formula  symmetry  system  theory  result
Na2SiMoN4  I-4  constrained to the Na2GeMoN4 lattice  PBEsol  shear modulus (VRH average) 45.91 GPa; Hill Young's modulus E_H 111.4 GPa; elastic tensor component C11 128.2 GPa; elastic tensor component C12 13.54 GPa; elastic tensor component C13 48.52 GPa
MnWB  P4/mbm  constrained to the MoWB lattice  MACE-MPA-0 (machine-learned potential)  shear modulus (VRH average) 96.65 GPa; Hill Young's modulus E_H 230.5 GPa; elastic tensor component C11 259.8 GPa; elastic tensor component C12 71.08 GPa; elastic tensor component C13 59.89 GPa; elastic tensor component C33 227.4 GPa
FeAlGe  I4mm  -  SevenNet-0 (machine-learned potential)  shear modulus (VRH average) 46.34 GPa; Hill Young's modulus E_H 126.5 GPa; elastic tensor component C11 182.3 GPa; elastic tensor component C12 133.9 GPa; elastic tensor component C13 137.6 GPa; elastic tensor component C33 228.2 GPa
CoPt3  I4/mmm  -  PET-OMat-S (machine-learned potential)  shear modulus (VRH average) 74.02 GPa; Hill Young's modulus E_H 199.0 GPa; elastic tensor component C11 277.0 GPa; elastic tensor component C12 184.6 GPa; elastic tensor component C13 177.1 GPa; elastic tensor component C33 284.0 GPa
Ba4Mg3Al  P4/mmm  -  PET-OMAD-S (machine-learned potential)  shear modulus (VRH average) 9.76 GPa; Hill Young's modulus E_H 24.87 GPa; elastic tensor component C11 24.76 GPa; elastic tensor component C12 14.27 GPa; elastic tensor component C13 16.12 GPa; elastic tensor component C33 22.66 GPa
TaPd8  I4/mmm  -  EAM (force field)  shear modulus (VRH average) 33.05 GPa; Hill Young's modulus E_H 93.11 GPa; elastic tensor component C11 227.0 GPa; elastic tensor component C12 108.2 GPa; elastic tensor component C13 168.8 GPa; elastic tensor component C33 196.3 GPa
Zr2TiCrN4  Imma  -  SevenNet-l3i5 (machine-learned potential)  shear modulus (VRH average) 78.27 GPa; Hill Young's modulus E_H 209.9 GPa; Voigt-Reuss-Hill Poisson ratio ν_VRH 0.341; longitudinal sound speed in the polycrystalline material 7.052 km s⁻¹; transverse acoustic velocity v_T in polycrystalline form 3.464 km s⁻¹; Debye temperature derived from elastic moduli 524.5 K
In4Ga2Sb3As3  P-4m2  -  r2SCAN  shear modulus (VRH average) 27.71 GPa; Hill Young's modulus E_H 70.68 GPa; elastic tensor component C11 93.37 GPa; elastic tensor component C12 24.57 GPa; elastic tensor component C13 39.41 GPa; elastic tensor component C33 78.73 GPa
BaTa2As2O11  R-3m  -  SevenNet-l3i5 (machine-learned potential)  shear modulus (VRH average) 42.94 GPa; Hill Young's modulus E_H 107.6 GPa; elastic tensor component C11 171.8 GPa; elastic tensor component C12 71.48 GPa; elastic tensor component C13 36.98 GPa; elastic tensor component C33 81.10 GPa
Ga7N6Sb  R3m  -  SevenNet-0 (machine-learned potential)  shear modulus (VRH average) 33.86 GPa; Hill Young's modulus E_H 90.51 GPa; elastic tensor component C11 205.9 GPa; elastic tensor component C12 90.29 GPa; elastic tensor component C13 39.68 GPa; elastic tensor component C33 125.0 GPa
1T-ZrSe2  P-3m1  at a pressure of 0.5 GPa  r2SCAN+D3(BJ)  shear modulus (VRH average) 26.20 GPa; Hill Young's modulus E_H 64.07 GPa; elastic tensor component C11 121.7 GPa; elastic tensor component C12 25.74 GPa; elastic tensor component C13 11.38 GPa
VRh  Pmma  constrained to the TaRh lattice  PET-OMAD-S (machine-learned potential)  shear modulus (VRH average) 52.74 GPa; Hill Young's modulus E_H 139.2 GPa; Voigt-Reuss-Hill Poisson ratio ν_VRH 0.319; longitudinal sound speed in the polycrystalline material 4.893 km s⁻¹; transverse acoustic velocity v_T in polycrystalline form 2.520 km s⁻¹; Debye temperature derived from elastic moduli 337.8 K
B4N2PAs  Cm  -  PBEsol  shear modulus (VRH average) 152.7 GPa; Hill Young's modulus E_H 367.1 GPa; Voigt-Reuss-Hill Poisson ratio ν_VRH 0.202; empirically estimated Vickers hardness 23.05 GPa; longitudinal sound speed in the polycrystalline material 10.10 km s⁻¹; transverse acoustic velocity v_T in polycrystalline form 6.169 km s⁻¹
Sr2PtAuGa12  I4/mmm  constrained to the Sr2PtAuAl12 lattice  PET-OMAD-S (machine-learned potential)  shear modulus (VRH average) 19.83 GPa; Hill Young's modulus E_H 53.19 GPa; elastic tensor component C11 80.70 GPa; elastic tensor component C12 38.35 GPa; elastic tensor component C13 47.71 GPa; elastic tensor component C33 74.09 GPa
Cs2NaCrF6  Fm-3m  -  HSE06  shear modulus (VRH average) 17.43 GPa; Hill Young's modulus E_H 45.29 GPa; elastic tensor component C11 50.90 GPa; elastic tensor component C12 30.85 GPa; elastic tensor component C44 25.25 GPa; maximum atom-resolved spin moment 2.596 μ_B
Ta2Co  I4/mcm  -  SevenNet-0 (machine-learned potential)  shear modulus (VRH average) 38.52 GPa; Hill Young's modulus E_H 109.5 GPa; elastic tensor component C11 274.8 GPa; elastic tensor component C12 214.9 GPa; elastic tensor component C13 201.6 GPa; elastic tensor component C33 309.1 GPa
Zr3Se  Cmcm  constrained to the Ti3Se lattice  MACE-MPA-0 (machine-learned potential)  shear modulus (VRH average) 75.31 GPa; Hill Young's modulus E_H 210.1 GPa; Voigt-Reuss-Hill Poisson ratio ν_VRH 0.395; longitudinal sound speed in the polycrystalline material 6.969 km s⁻¹; transverse acoustic velocity v_T in polycrystalline form 2.906 km s⁻¹; Debye temperature derived from elastic moduli 385.1 K
langasite-type Ca3Al3Si2TaO14  -  -  PBEsol  shear modulus (VRH average) 44.96 GPa; Hill Young's modulus E_H 118.7 GPa; elastic tensor component C11 151.5 GPa; elastic tensor component C12 76.56 GPa; elastic tensor component C13 78.97 GPa
Ca2BiTaO6  C2/m  -  MACE-MPA-0 (machine-learned potential)  shear modulus (VRH average) 51.62 GPa; Hill Young's modulus E_H 137.2 GPa; total-energy difference E − E_Amm2 -68.10 meV per atom; Voigt-Reuss-Hill Poisson ratio ν_VRH 0.329; longitudinal sound speed in the polycrystalline material 5.560 km s⁻¹; transverse acoustic velocity v_T in polycrystalline form 2.809 km s⁻¹
ScZr4TiSi4  P4/m  -  PET-OMat-S (machine-learned potential)  shear modulus (VRH average) 76.90 GPa; Hill Young's modulus E_H 190.8 GPa; elastic tensor component C11 220.6 GPa; elastic tensor component C12 58.22 GPa; elastic tensor component C13 91.58 GPa; elastic tensor component C33 179.1 GPa
Co3CuAl3  R3m  -  PET-OMat-S (machine-learned potential)  shear modulus (VRH average) 59.83 GPa; Hill Young's modulus E_H 156.1 GPa; elastic tensor component C11 207.2 GPa; elastic tensor component C12 99.24 GPa; elastic tensor component C13 79.04 GPa; elastic tensor component C33 269.2 GPa
Ag2CuSn  P3m1  -  PET-OMat-S (machine-learned potential)  shear modulus (VRH average) 9.56 GPa; Hill Young's modulus E_H 27.50 GPa; elastic tensor component C11 83.51 GPa; elastic tensor component C12 73.32 GPa; elastic tensor component C13 60.68 GPa; elastic tensor component C33 121.2 GPa
TbRu2GeC  Cmcm  -  PET-OMat-S (machine-learned potential)  shear modulus (VRH average) 61.80 GPa; Hill Young's modulus E_H 165.0 GPa; Voigt-Reuss-Hill Poisson ratio ν_VRH 0.335; longitudinal sound speed in the polycrystalline material 5.160 km s⁻¹; transverse acoustic velocity v_T in polycrystalline form 2.570 km s⁻¹; Debye temperature derived from elastic moduli 342.0 K
NaScW2O8  P-3m1  -  PBEsol  shear modulus (VRH average) 13.85 GPa; Hill Young's modulus E_H 37.59 GPa; elastic tensor component C11 104.1 GPa; elastic tensor component C12 58.21 GPa; elastic tensor component C13 21.87 GPa
In3GaBSb5  R3m  -  PET-OMat-S (machine-learned potential)  shear modulus (VRH average) 19.25 GPa; Hill Young's modulus E_H 50.25 GPa; elastic tensor component C11 65.61 GPa; elastic tensor component C12 31.63 GPa; elastic tensor component C13 26.08 GPa; elastic tensor component C33 89.33 GPa
TlRbLa2O4  P-6m2  -  optB88-vdW  shear modulus (VRH average) 30.70 GPa; Hill Young's modulus E_H 80.80 GPa; elastic tensor component C11 149.3 GPa; elastic tensor component C12 63.22 GPa; elastic tensor component C13 36.90 GPa
Al3BAs4  Cm  -  r2SCAN  shear modulus (VRH average) 53.68 GPa; Hill Young's modulus E_H 132.9 GPa; Voigt-Reuss-Hill Poisson ratio ν_VRH 0.238; empirically estimated Vickers hardness 8.106 GPa; longitudinal sound speed in the polycrystalline material 6.271 km s⁻¹
ordered Hf0.25Zr1.75BN  Cm  -  PET-OMat-S (machine-learned potential)  shear modulus (VRH average) 125.1 GPa; Hill Young's modulus E_H 309.6 GPa; Voigt-Reuss-Hill Poisson ratio ν_VRH 0.238; longitudinal sound speed in the polycrystalline material 7.016 km s⁻¹; transverse acoustic velocity v_T in polycrystalline form 4.115 km s⁻¹; Debye temperature derived from elastic moduli 579.5 K
Ti5WFe4  P4/mmm  at 4 GPa  MACE-MPA-0 (machine-learned potential)  shear modulus (VRH average) 80.74 GPa; Hill Young's modulus E_H 214.1 GPa; elastic tensor component C11 313.6 GPa; elastic tensor component C12 135.3 GPa; elastic tensor component C13 148.6 GPa; elastic tensor component C33 353.7 GPa
CsNa2PO4  I-42m  on the lattice of CsNa2VO4  PBEsol  shear modulus (VRH average) 19.31 GPa; Hill Young's modulus E_H 48.88 GPa; elastic tensor component C11 67.06 GPa; elastic tensor component C12 24.51 GPa; elastic tensor component C13 20.59 GPa
Zr3Ge4  Cmcm  -  MACE-MPA-0 (machine-learned potential)  shear modulus (VRH average) 72.51 GPa; Hill Young's modulus E_H 180.1 GPa; Voigt-Reuss-Hill Poisson ratio ν_VRH 0.242; longitudinal sound speed in the polycrystalline material 5.466 km s⁻¹; transverse acoustic velocity v_T in polycrystalline form 3.188 km s⁻¹; Debye temperature derived from elastic moduli 396.2 K
Au8In  I4/mmm  -  PET-OMat-S (machine-learned potential)  shear modulus (VRH average) 11.58 GPa; Hill Young's modulus E_H 33.68 GPa; elastic tensor component C11 146.3 GPa; elastic tensor component C12 107.7 GPa; elastic tensor component C13 118.6 GPa; elastic tensor component C33 131.2 GPa